Simulation summary

monoclinic ZrO2 (P21/c), Pt on Zr's site, charge +2, spin 1, about C1 symmetry, nucleus: O with 1 Pt at 1.98 Å and 3 Zr at 2.24 to 2.45 Å, 2.94 Å from the atom with the most spin by PBEsol on HSE06 geometries (remark: a lower, rearranged state exists) => ¹⁷O isotropic hyperfine coupling constant -2.45 MHz, A_dip(¹⁷O) (A∥ = A_iso + 2A_dip) -7.91 MHz, oxygen-17 quadrupole coupling constant (QCC) -5.60 MHz, integrated spin magnetization in the atom's Voronoi volume 0.129 electrons
GaAs, Ga monovacancy adjacent to Se at the As position, charge -1, spin 1/2, about Cs symmetry, nucleus: Se with 3 Ga at 2.48 Å, part of the defect, 3.8 Å from the atom with the most spin by PBEsol on HSE06 geometries (remark: probably depends on the cell's size; the isotropic part lacks core polarization; in a test radical the isotropic part was over 25% off the all-electron value) => isotropic ⁷⁷Se hyperfine coupling constant -2.96 MHz, ⁷⁷Se dipolar hyperfine constant T (A∥ = A_iso + 2T) 3.35 MHz
aqueous cleavage of the Si-As bond of SiH2(OH)-AsH2 (a cluster model of arsenic-doped silicon) by F⁻ with NH4⁺, associative mechanism, 3 additional explicit waters, preformed etchant complex at 1 mol/L by PBE0-D3(BJ)/SMD//B3LYP-D4 (remark: this method missed its lab check) => G_rel of the reactant complex (RC) at 25 °C, with the infinitely separated reactants set to zero 14.9 kJ/mol, free energy of the Si–F bond-forming transition state TS1 relative to the isolated reactants at 25 °C 40.9 kJ/mol, G(first intermediate, adduct) − G(separated reactants) at 25 °C 28.6 kJ/mol, ΔG_TS2 relative to the free reactants (Si-As breaking, T = 25 °C) 36.6 kJ/mol, relative free energy of the bond-cleaved second intermediate bearing a new group on its center (25 °C, sum of isolated reactants set to zero) 22.7 kJ/mol, Gibbs free energy change at 25 °C from the isolated reactants to the third transition state (transfer of hydrogen) 23.3 kJ/mol
the aqueous cleavage of the Zn-O bond of Zn(OH)(H2O)2-OZn(OH)(H2O)2 (a cluster model of an oxide of In, Ga, Zn or Sn, such as IGZO or ITO) by H3PO4, 3 further explicit waters, etchant at 1 mol/L, a path on which the metal first binds the new group by ωB97M-V/C-PCM//B3LYP-D4 (remark: this method missed its lab check; includes the metal's uptake of water; the metal may hold too few waters; forms with a further bridge, which can be much lower, were left out) => G_rel of the reactant complex (RC) at 25 °C, with the infinitely separated reactants set to zero -72.4 kJ/mol, free energy of the Zn–O bond-forming transition state TS1 relative to the isolated reactants at 25 °C -67.7 kJ/mol, ΔG_TS2 relative to the free reactants (Zn-O breaking, T = 25 °C) -61.1 kJ/mol, G(product complex) − G(separated reactants) at 25 °C -76.9 kJ/mol
alpha-quartz GeO₂, O monovacancy adjacent to Al at the Ge position, charge 0, spin 1/2, about C1 symmetry, nucleus: Al with 4 O at 1.69 to 1.97 Å, part of the defect, 4.35 Å from the atom with the most spin by PBEsol on HSE06 geometries (remark: the isotropic part lacks core polarization) => isotropic ²⁷Al HFCC -0.02 MHz, ²⁷Al anisotropic hyperfine constant b (A∥ = a + 2b) 0.30 MHz
SiHI₂/CoSi(100) (Co/Si termination, Cp precoverage 1.9 nm⁻²), surface cell area 1.56 nm² by RPBE//rev-vdW-DF2 (remark: the same calculation in rev-vdW-DF2 missed its lab check on clean surfaces) => formation energy (gas-phase references: HI, SiH₄, H₂) -2.14 eV
gas-phase ligand exchange Ru(Me-amd)2(CO)2 + SiH(CH3)3 → RuH(Me-amd)(CO)2 + Si(CH3)3(N(C(CH3)(NCH3))(CH3)), Me-amd: N,N'-dimethylacetamidinate by PW6B95-D3(BJ)//ωB97X-D3(BJ) (ωB97X-V for some structures) (remark: not checked against measurements) => enthalpy of reaction at 298 K 12.3 kJ/mol
transition state for conversion of GaH(C₂H₅)₂ and H₂ into GaH₂(C₂H₅) and C₂H₆ by homogeneous vapor-phase protonolysis, reaction path with 2S+1 = 1 by ωB97X-D3(BJ) => Ga-C distance (breaking bond) 2.20 Å, Mayer bond order for the Ga-C bond being cleaved 0.58, scissile H–H bond length 1.06 Å, Mayer BO (H-H, breaking) 0.39, r_Ga–H (forming bond) 1.79 Å, Mayer bond order of the developing gallium–hydrogen bond 0.47
amorphous Ga-Zn oxide (Ga:Zn = 5:1), O atom (bonded to 3 Ga; 2.52 Å from the defect) at an O vacancy holding one H (charge -1; as H on metal; the missing O was bonded to 3 Ga; nearest metals Ga at 1.9 Å, Ga at 2.0 Å, Ga at 2.5 Å, Ga at 2.9 Å and Zn at 3.0 Å) by HSE06 on r2SCAN geometries (remark: such values missed their lab check; a learned potential made the glass; metals trap two of the electrons; includes a lasting rearrangement of the glass) => ¹⁷O quadrupole coupling constant (C_Q) 5.90 MHz
dissociation of adsorbed SiH₄ into adsorbed SiH₃ and H on F-precovered Ir(211) (14.6 F atoms per nm²), surface cell area 1.09 nm² by rev-vdW-DF2 (remark: this method missed its lab check on clean surfaces' barriers; the layer rearranges into a lower form than its reference; it may split as it lands; the layer has a lower arrangement that the search missed; counts from the reactant's rearranged layer; the top may be too high, as its layer is in a higher form than the reactant's; the barrier may be too low, as DFT didn't follow the whole path) => activation energy from the adsorbed reactant 0.94 eV
α-Al₂O₃ (R3̄c, rhombohedral), Zn at the Al position adjacent to N at the O position, most stable configuration of each charge state by DFT (r2SCAN) (remark: the supercell may bias an open shell's anisotropy; not checked against measurements) => minimum principal component of the elastic dipole tensor, charge state -1, Fermi level at the valence band maximum (positive for expansion) 4.4 eV, intermediate principal value of the elastic dipole tensor (positive = expansive) for charge state -1, Fermi level at the VBM 15.6 eV, P_max(q = -1, E_F = E_VBM), largest eigenvalue of the elastic dipole tensor (positive = expansion) 16.4 eV
amorphous In-Ga-Zn oxide (In:Ga:Zn = 1:2:1), O atom (bonded to 2 Ga and 2 Zn; 2.89 Å from the defect) at an O vacancy with one H 3.9 Å away (charge -1; as H on metal; the missing O was bonded to 2 Ga and 1 Zn; the metals nearest to the vacant site are Ga at 1.3 Å, Ga at 2.1 Å, In at 2.1 Å, Ga at 3.3 Å and Ga at 3.4 Å) by HSE06 on r2SCAN geometries (remark: such values missed their lab check; a learned potential made the glass; metals trap two of the electrons, and in HSE06 such forms are almost never as stable as charge +1; the sign means little, as η is near 1) => ¹⁷O quadrupole coupling constant (C_Q) 2.79 MHz